Computed values

Formula	Symmetry	System	Theory	Result
BiF$_6$NS$_2$	Cmmm, No. 65	sheared by +0.75% between the [100] and [010] axes	HSE06+D3	avg. NN distance r$_{NN}$ 1.840 Å; shortest F–X distance (X in the first shell) 1.989 Å; longest F bond length in the first coordination shell 2.004 Å
CCuNS	P6$_3$mc, No. 186	sheared by +1.12% between the [0001] and [11$\bar{2}$0] axes	HSE06 hybrid DFT	avg. NN distance r$_{NN}$ 1.476 Å; shortest S–X distance (X in the first shell) 1.656 Å; longest S bond length in the first coordination shell 1.656 Å